Computed values

## Hf0.5Zr0.5O2 + 12.5 at.% Sc + 12.5 at.% Nb (cation basis), orthorhombic Pbca, antipolar, fully relaxed Hf12Zr12Sc4Nb4O64 supercell, one special quasi-random structure
LDA results
remark: not checked against measurements
energy relative to the polar o-phase (Pca2_1): -15.8 meV per formula unit

## charge-compensated Gd-doped tetragonal HfO2 (P42/nmc) with Gd on 12.5% of cation sites and vacancies on 3.12% of O sites, fully relaxed Hf28Gd4O62 supercell, one special quasi-random structure
r2SCAN+rVV10 results
remark: this method missed its lab check; the tetragonal cell is distorted, and is tetragonal only on average
energy relative to the polar o-phase (Pca2_1): -14.7 meV per formula unit

## sub-stoichiometric tetragonal HfO2 (P42/nmc) with 6.25% uncompensated vacancies on O sites, no applied stress or strain, modeled with a Hf32O60 cell
r²SCAN results
remark: the same calculation in r2SCAN+rVV10 missed its lab check; the tetragonal cell is distorted, and is tetragonal only on average
energy relative to the polar o-phase (Pca2_1): 59.8 meV per formula unit

## monoclinic (P21/c) Hf0.5Zr0.5O2 with Sn on 6.25% of the cation sites, stress-free, one quasi-random Hf15Zr15Sn2O64 cell
HSE06 on r2SCAN+rVV10 geometries results
remark: not checked against measurements
energy relative to the polar o-phase (Pca2_1): -61.2 meV per formula unit

## antipolar Pbca phase of ZrO2 with Zn substituted on 6.25% of the cation sites and 3.12% of the O sites vacant for charge compensation, fully relaxed Zr30Zn2O62 supercell, one special quasi-random structure
r²SCAN results
remark: not checked against measurements
energy relative to the polar o-phase (Pca2_1): -4.8 meV per formula unit

## monoclinic (P21/c) ZrO2 with La on 3.12% of the cation sites and Nb on 3.12% of the cation sites, stress-free, one quasi-random Zr30LaNbO64 cell
LDA results
remark: not checked against measurements
energy relative to the polar o-phase (Pca2_1): -30.8 meV per formula unit

## t-Hf0.5Zr0.5O2 (space group P42/nmc) with 12.5% Nb on the cation sublattice and 3.12% compensating cation vacancies per cation site, fully relaxed Zr14Hf13Nb4O64 supercell, one special quasi-random structure
GGA-PBEsol results
remark: the same calculation in r2SCAN+rVV10 missed its lab check; the tetragonal cell is distorted, and is tetragonal only on average
energy relative to the polar o-phase (Pca2_1): 30.9 meV per formula unit

## antipolar orthorhombic Hf0.5Zr0.5O2 (Pbca) with 3.12% of the cations replaced by Al and 1.56% of the anions by F, fully relaxed Zr16Hf15AlO63F supercell, one special quasi-random structure
LDA results
remark: not checked against measurements
energy relative to the polar o-phase (Pca2_1): -7.4 meV per formula unit

## monoclinic HfO2 of space group P21/c doped with La at a 12.5% cation-site fraction and F at a 6.25% anion-site fraction, fully relaxed Hf28La4O60F4 supercell, one special quasi-random structure
LDA results
remark: not checked against measurements
energy relative to the polar o-phase (Pca2_1): -19.9 meV per formula unit

## antipolar orthorhombic (Pbca) ZrO2 with La on 6.25% of cation sites, compensating vacancies on 1.56% and uncompensated vacancies on 1.56% of O sites, fully relaxed Zr30La2O62 supercell, one special quasi-random structure
LDA results
remark: not checked against measurements
energy relative to the polar o-phase (Pca2_1): -9.0 meV per formula unit

## non-polar orthorhombic (Pbcn) Hf0.5Zr0.5O2 with Al on 6.25% of the cation sites and Ta on 6.25% of the cation sites, stress-free, one quasi-random Hf14Zr14Al2Ta2O64 cell
r2SCAN+rVV10 results
remark: not checked against measurements
energy relative to the polar o-phase (Pca2_1): 43.4 meV per formula unit

## vacancy-compensated Co-doped Hf0.5Zr0.5O2 (monoclinic, P21/c) with 9.38% Co on cation sites and 4.69% vacancies on O sites, fully relaxed Zr15Hf14Co3O61 supercell, one special quasi-random structure
GGA-PBEsol results
remark: not checked against measurements
energy relative to the polar o-phase (Pca2_1): -51.1 meV per formula unit

## O-deficient Ge-doped monoclinic ZrO2 (P21/c), 3.12% of cations replaced by Ge and 1.56% of O sites vacant without charge compensation, fully relaxed Zr31GeO63 supercell, one special quasi-random structure
GGA-PBEsol results
remark: not checked against measurements
energy relative to the polar o-phase (Pca2_1): -41.4 meV per formula unit

## charge-compensated Y-doped tetragonal Hf0.5Zr0.5O2 (P42/nmc) with Y on 12.5% of cation sites and vacancies on 3.12% of O sites, fully relaxed Hf14Zr14Y4O62 supercell, one special quasi-random structure
GGA-PBEsol results
remark: the same calculation in r2SCAN+rVV10 missed its lab check
energy relative to the polar o-phase (Pca2_1): -16.3 meV per formula unit

## Hf0.5Zr0.5O2 in the centrosymmetric orthorhombic Pbcn structure with tantalum substituting for 3.12% of the cations and nitrogen for 1.56% of the anions, fully relaxed Zr16Hf15TaO63N supercell, one special quasi-random structure
HSE06 on r2SCAN+rVV10 geometries results
remark: not checked against measurements
energy relative to the polar o-phase (Pca2_1): 16.4 meV per formula unit

## monoclinic (P21/c) Hf0.5Zr0.5O2 with Ge on 3.12% of the cation sites and uncompensated vacancies on 1.56% of the O sites, stress-free, one quasi-random Zr16Hf15GeO63 cell
HSE06 on r2SCAN+rVV10 geometries results
remark: not checked against measurements
energy relative to the polar o-phase (Pca2_1): -53.0 meV per formula unit

## antipolar Pbca phase of HfO2 with Sm substituted on 18.8% of the cation sites and 4.69% of the O sites vacant for charge compensation, fully relaxed Hf26Sm6O61 supercell, one special quasi-random structure
LDA results
remark: not checked against measurements; the polar phase is strongly distorted; a more distorted form of the stress-free antipolar phase is lower
energy relative to the polar o-phase (Pca2_1): 5.8 meV per formula unit

## charge-compensated Be-doped tetragonal HfO2 (P42/nmc) with Be on 9.38% of cation sites and vacancies on 4.69% of O sites, fully relaxed Hf29Be3O61 supercell, one special quasi-random structure
r²SCAN results
remark: the same calculation in r2SCAN+rVV10 missed its lab check; the polar phase is strongly distorted; a more distorted form of the stress-free polar phase is lower; the tetragonal cell is distorted, and is tetragonal only on average
energy relative to the polar o-phase (Pca2_1): -81.4 meV per formula unit

## Si:HfO2 in the antipolar Pbca phase, 6.25 cation% Si, fully relaxed Hf30Si2O64 supercell, one special quasi-random structure
r²SCAN results
remark: not checked against measurements
energy relative to the polar o-phase (Pca2_1): 19.9 meV per formula unit

## Si-doped t-ZrO2 (P42/nmc) with 3.12% cation substitution and 1.56% of O sites vacant, the vacancies left uncompensated, fully relaxed Zr31SiO63 supercell, one special quasi-random structure
LDA results
remark: the same calculation in r2SCAN+rVV10 missed its lab check
energy relative to the polar o-phase (Pca2_1): -18.6 meV per formula unit

## antipolar orthorhombic (Pbca) HfO2 with Mg on 3.12% of the cation sites and compensating vacancies on 1.56% of the O sites, stress-free, one quasi-random Hf31MgO63 cell
HSE06 on r2SCAN+rVV10 geometries results
remark: not checked against measurements
energy relative to the polar o-phase (Pca2_1): -10.4 meV per formula unit

## nonpolar orthorhombic Pbcn polymorph of HfO2 in which Al occupies 6.25% and Si occupies 3.12% of the metal sites while vacancies on 1.56% of the O sites maintain electroneutrality, fully relaxed Hf29Al2SiO63 supercell, one special quasi-random structure
r2SCAN+rVV10 results
remark: not checked against measurements
energy relative to the polar o-phase (Pca2_1): 49.7 meV per formula unit

## monoclinic (P21/c) ZrO2 with Zn on 3.12% of the cation sites and compensating vacancies on 1.56% of the O sites, stress-free, one quasi-random Zr31ZnO63 cell
HSE06 on r2SCAN+rVV10 geometries results
remark: not checked against measurements
energy relative to the polar o-phase (Pca2_1): -62.8 meV per formula unit

## monoclinic (P21/c) ZrO2 with Sc on 12.5% of the cation sites and compensating vacancies on 3.12% of the O sites, stress-free, one quasi-random Zr28Sc4O62 cell
r2SCAN+rVV10 results
remark: not checked against measurements; the polar phase is strongly distorted
energy relative to the polar o-phase (Pca2_1): -28.2 meV per formula unit

## tetragonal (P42/nmc) HfO2 with Al on 12.5% of the cation sites and Ta on 12.5% of the cation sites, stress-free, one quasi-random Hf24Al4Ta4O64 cell
GGA-PBEsol results
remark: the same calculation in r2SCAN+rVV10 missed its lab check; the tetragonal cell is distorted, and is tetragonal only on average
energy relative to the polar o-phase (Pca2_1): -0.5 meV per formula unit

## t-Hf0.5Zr0.5O2 (space group P42/nmc) with 6.25% Sc on cation sites, 1.56% compensating V_O and 3.12% uncompensated V_O, each per O site, fully relaxed Hf15Zr15Sc2O61 supercell, one special quasi-random structure
HSE06 on r2SCAN+rVV10 geometries results
remark: the same calculation in r2SCAN+rVV10 missed its lab check
energy relative to the polar o-phase (Pca2_1): 22.0 meV per formula unit

## lanthanum and tantalum co-doped Hf0.5Zr0.5O2, monoclinic P21/c polymorph, 6.25% and 6.25% of cation sites respectively, fully relaxed Hf14Zr14La2Ta2O64 supercell, one special quasi-random structure
r2SCAN+rVV10 results
remark: not checked against measurements
energy relative to the polar o-phase (Pca2_1): -19.8 meV per formula unit

## vacancy-compensated Bi-doped HfO2 (monoclinic, P21/c) with 12.5% Bi on cation sites and 3.12% vacancies on O sites, fully relaxed Hf28Bi4O62 supercell, one special quasi-random structure
GGA-PBEsol results
remark: not checked against measurements
energy relative to the polar o-phase (Pca2_1): -26.3 meV per formula unit

## lanthanum–silicon co-doped tetragonal ZrO2 (P42/nmc), on 12.5% and 6.25% of cation sites respectively, with 3.12% of O sites vacant as compensation, fully relaxed Zr26La4Si2O62 supercell, one special quasi-random structure
r2SCAN+rVV10 results
remark: this method missed its lab check; the polar phase is strongly distorted; the tetragonal cell is distorted, and is tetragonal only on average
energy relative to the polar o-phase (Pca2_1): -67.2 meV per formula unit

## monoclinic (P21/c) ZrO2 with Mg on 6.25% of the cation sites and compensating vacancies on 3.12% of the O sites, stress-free, one quasi-random Zr30Mg2O62 cell
HSE06 on r2SCAN+rVV10 geometries results
remark: not checked against measurements
energy relative to the polar o-phase (Pca2_1): -65.6 meV per formula unit

## tetragonal P42/nmc HfO2 with Ta substituting 3.12% of the cation sites and N substituting 1.56% of the anion sites, fully relaxed Hf31TaO63N supercell, one special quasi-random structure
r2SCAN+rVV10 results
remark: this method missed its lab check; the tetragonal cell is distorted, and is tetragonal only on average
energy relative to the polar o-phase (Pca2_1): 77.6 meV per formula unit

## charge-compensated Co-doped tetragonal HfO2 (P42/nmc) with Co on 9.38% of cation sites and vacancies on 4.69% of O sites, fully relaxed Hf29Co3O61 supercell, one special quasi-random structure
r2SCAN+rVV10 results
remark: this method missed its lab check; the tetragonal cell is distorted, and is tetragonal only on average
energy relative to the polar o-phase (Pca2_1): -25.1 meV per formula unit